Calculated properties

gas-phase reaction InMe(OH)2 → In(OH)2 + Me by r2SCAN-D4//PBE0-D3(BJ) (remark: not checked against measurements) → bond-breaking enthalpy at 298 K 230.7 kJ/mol
antiparallel bilayer of SnS2 with its upper layer shifted 1/6 of the cell's long diagonal from AbC CbA stacking, at +4% biaxial strain, sites lettered from the bottom, anions in capitals, AbC AcB is at 1/3 by r2SCAN+rVV10 (remark: not checked against measurements) → stacking energy ΔE_stack relative to the AbC AcB registry 60.91 meV per unit cell, spacing of the atomic planes bounding the van der Waals gap 3.483 Å, potential step ΔV (upper minus lower vacuum) 1.3 mV
B19 MoRh (Pmma), (001) top surface, current along [010], single crystal with fully diffuse surfaces by PBEsol + a Boltzmann size-effect model (remark: not checked against measurements; its bulk resistivity comes from a calculation that missed its lab check; the lattice has imaginary phonons at 295 K in one or more functionals) → 295 K resistivity of a 5 nm-thick film 13.1 μΩ cm, 295 K resistivity of a 10 nm-thick film 11.5 μΩ cm, 295 K resistivity of a 20 nm-thick film 10.6 μΩ cm
zinc-blende GeSi, Mn-for-Si substitution, ordered configuration, charge state 0, spin S = 3/2 by r2SCAN + T-matrix (remark: not checked against measurements; leaves out scattering by the defect's spin or reorientation; rough, as its electronic state depends on the k-points; the real, disordered material conducts heat much less well; sensitive to a small gap between the defect's levels) → phonon frequency at the scattering resonance 1.8 THz
amorphous Al2O3 with 7.2 OH per nm², reaction O-H* + MoO2Cl2 → O-MoO2Cl* + HCl at a full inhibitor layer of hexanethiol (bound by HexSH + OH* → C6H13S* + H2O; 4.5 per nm²), 1.11 nm² cell by rev-vdW-DF2//r2SCAN+rVV10 (remark: not checked against measurements; one patch of a glass that a learned potential made; the slab has a lower form) → ΔETS (vs. separated reactants) 1.14 eV, transition-state energy relative to the adsorbed state 1.45 eV, ΔE, separated reactants → adsorbed products 0.68 eV, reaction energy from the separated reactants to the separated products 0.50 eV
Cu3Al (Pmmn), interstitial Cl, with the a axis shorter than b by LAK + defect scattering theory (remark: not checked against measurements; a host atom left its site as it relaxed) → orientationally averaged specific residual resistivity (dilute limit) 15.1 μΩ cm per at.%
gaseous B(SH), name: (sulfanyl)boron by ωB97M-V without VV10//ωB97X-D3(BJ) (remark: not checked against measurements) → mean static electronic polarizability ⟨α⟩ 6.25 Å³
baddeleyite (ZrO2), C interstitial defect, charge +2, atom: Zr with 7 O at 2.03 to 2.28 Å and 1 C at 2.64 Å, 2.6 Å from the defect by r2SCAN → net Bader charge on Zr in the ground state 2.62 e, Bader charge difference Δq of Zr (defective minus pristine crystal) -0.04 e
grain-boundary Mn in fcc Cu (Σ17 symmetric tilt, (410) plane, [001] axis), one solute per 0.79 nm² of boundary area by PBEsol (remark: only its sign in r2SCAN was checked against measurements) → change in ideal work of separation per segregant atom, Rice-Wang thermodynamic model, segregant at its most favourable site on either fracture surface (negative if embrittling) 0.45 eV
TS2 (Si–N bond cleavage, SiCN model cluster Si(CH3)(OH)2-NHSiH3, aqueous HF + H3O⁺ etchant), 3 further explicit waters, etchant at 1 mol/L, its parts already together, associative path; at this point: H transfer by B3LYP-D4/C-PCM → distance between the central Si and the leaving N 2.033 Å, magnitude of the imaginary frequency ν‡ 208 cm^-1
GaMg2 (P-62c, #190), crystal structure from r2SCAN by LAK → resistivity–mean free path product for transport along a, constant-λ approximation 23.5 ×10⁻¹⁶ Ω m², c-axis ρ₀λ figure of merit in the constant-mean-free-path approximation 14.9 ×10⁻¹⁶ Ω m², resistivity-mean free path product ρλ in the constant-λ approximation (from the orientationally averaged conductivity) 19.7 ×10⁻¹⁶ Ω m²
unsupported 3-cation-layer Hf0.5Zr0.5O2 (011) slab cleaved from the centrosymmetric orthorhombic Pbcn phase, indexing cell: 4.9 × 5.7 × 5.2 Å, cation order: alternating Hf/Zr planes, adsorbates: none by r2SCAN+rVV10 (remark: not checked against measurements; it may have no barrier to the lower form; only metastable; the k-mesh can miss a band edge) → bulk-based electron affinity of the surface with the higher vacuum level 1.94 eV, EA (bulk band edge, lower-vacuum-level surface) 1.50 eV
gaseous WOF2⁺, doublet, cation of: difluorooxotungsten by ωB97X-D3(BJ) → E_ZPE 0.208 eV
reaction Ni(cyclo[CCHCHCHCH])(Cp)* → Ni(Cp)* + cyclo[CCHCHCHCH]* on Al/Ni-terminated NiAl(110) by harmonic transition-state theory on rev-vdW-DF2 (remark: this method missed its lab check on barriers; the saddle has no imaginary mode on a rigid slab) → log10(k1/s⁻¹), forward step, T = 200 °C 7.6, log10(k1/s⁻¹), forward step, T = 300 °C 8.5, log10(k1/s⁻¹), forward step, T = 400 °C 9.1, log10 of the reverse rate constant in s⁻¹ at 300 °C, per site at unit coverages 7.3
amorphous In-Ga-Zn-O (In:Ga:Zn = 3:1:2), O atom (bonded to 4 In; to 4 In and 1 Zn without the defect; 2.82 Å from the defect) at an O vacancy holding one H (charge +1; as H on metal; the missing O was bonded to 2 In, 1 Ga and 1 Zn; nearest metals Zn at 2.0 Å, In at 2.1 Å, Ga at 2.3 Å, In at 2.5 Å and Zn at 3.2 Å) by r2SCAN (remark: such values missed their lab check; a learned potential made the glass) → ¹⁷O quadrupole coupling constant (C_Q) -2.41 MHz, electric field gradient asymmetry parameter 0.04
amorphous In-Ga-Zn-O (In:Ga:Zn = 3:1:1), O atom (bonded to 2 In and 1 Ga at 1.88 to 2.15 Å) (the lower in coupling of 2 such), quenched, defect-free, sample ID 4 by LAK on r2SCAN geometries (remark: such values missed their lab check; a learned potential made the glass) → ¹⁷O quadrupole coupling constant (C_Q) 2.31 MHz
free pair of neutral vanadium and palladium atoms, lowest potential curve found, separated-atom asymptote set to zero by scalar-relativistic CCSD(T) (remark: not checked against measurements) → interatomic potential at 0.7 Å 546.6 eV, interatomic potential at 0.8 Å 312.4 eV, interatomic potential at 0.9 Å 185.7 eV, interatomic potential at 1 Å 113.4 eV, interatomic potential at 1.1 Å 69.25 eV, interatomic potential at 1.2 Å 41.74 eV
amorphous In-Zn oxide (In:Zn = 1:5), O atom (bonded to 1 In and 3 Zn; 3.80 Å from the defect) at interstitial H (charge +1; as a hydroxyl; nearest metals Zn at 2.3 Å, Zn at 2.4 Å, Zn at 2.4 Å, Zn at 2.5 Å and Zn at 2.9 Å) by LAK on r2SCAN geometries (remark: such values missed their lab check; a learned potential made the glass; includes a lasting rearrangement of the glass) → ¹⁷O quadrupole coupling constant (C_Q) -1.44 MHz
free pair of neutral oxygen and antimony atoms, projectile: O, target: Sb at rest, energy: lab frame, scattering: classical, potential: repulsive part, state: lowest found by scalar-relativistic r2SCAN (remark: not checked against measurements) → Sn(E = 113 eV) 72.8 eV Å², Sn(E = 339 eV) 128 eV Å², Sn(E = 1131 eV) 210 eV Å², Sn(E = 3394 eV) 286 eV Å²
a-InZnO (In:Zn = 1:1), O atom (neighbours Zn at 1.98 Å (which has 4 O), Zn at 2.00 Å (4 O), Zn at 2.06 Å (4 O), In at 2.17 Å (5 O); 2.73 Å from the defect) at an O vacancy (charge 0; the missing O was bonded to 3 In; nearest metals In at 1.8 Å, In at 1.9 Å, In at 2.7 Å, Zn at 3.0 Å and Zn at 3.3 Å) by r2SCAN with half a core hole (remark: such values missed their lab check; a learned potential made the glass) → ΔE_onset (O K-edge XAS, relative to the same atom without the defect) -0.24 eV, O K-edge absorption centroid shift relative to the same atom without the defect -0.15 eV
gas-phase reaction SiMe3(NHEt) → SiMe3(NH2) + C2H4 by CCSD(T)//PBE0-D3(BJ) (remark: not checked against measurements) → one-step enthalpy of the transition state relative to the reactants at 298 K 287.0 kJ/mol
*SiCl2N(C(CH3)(NCH3))(CH3) → *SiClN(C(CH3)(NCH3))(CH3) + *Cl on RuSi(110) (CsCl type, Ru/Si-term.) by harmonic transition-state theory on r2SCAN+rVV10//rev-vdW-DF2 (remark: the same calculation in rev-vdW-DF2 missed its lab check on barriers) → log10(k1/s⁻¹), forward step, T = 200 °C 3.6, log10(k1/s⁻¹), forward step, T = 300 °C 5.0, log10(k1/s⁻¹), forward step, T = 400 °C 6.0, log10 of the reverse rate constant in s⁻¹ at 300 °C, per site at unit coverages 7.1
low-density amorphous InGaZnO4 (5.53 g/cm³), O atom (bonded to 2 In and 1 Zn; to 3 In and 1 Zn without the defect; 3.00 Å from the defect) at an O vacancy (charge +2; the missing O was bonded to 2 In and 1 Zn; nearest metals Zn at 2.8 Å, In at 2.9 Å, Zn at 3.2 Å, In at 3.3 Å and Ga at 3.6 Å) by r2SCAN (remark: such values missed their lab check; a learned potential made the glass) → ¹⁷O quadrupole coupling constant (C_Q) 4.71 MHz, electric field gradient asymmetry parameter 0.26
free pair of neutral tellurium and iodine atoms, lowest potential curve found, separated-atom asymptote set to zero by scalar-relativistic ωB97M-V (remark: not checked against measurements) → interatomic potential at 0.8 Å 793.4 eV, interatomic potential at 0.9 Å 507.0 eV, interatomic potential at 1 Å 326.3 eV, interatomic potential at 1.1 Å 214.4 eV, interatomic potential at 1.2 Å 144.3 eV, interatomic potential at 1.3 Å 98.91 eV